Computed values

r²SCAN run on NiAs-type TiSb (P63/mmc) (remark: the magnetic order is undecided) finished: highest magnetic moment on any atom = 0.32 μB, μ0M = 0.00 T, absolute value of the spin polarization at EF = 0.00 %, energy of the lowest non-ferromagnetic order relative to the ferromagnetic state = -2 meV per magnetic atom
r²SCAN run on HfTaPd6 (P4/mmm) finished: ρ = 13.35 g/cm3, energy above the convex hull of competing phases = 29 meV/atom, E_coh = 5.52 eV atom⁻¹, density of states at the Fermi level = 0.33 per eV per atom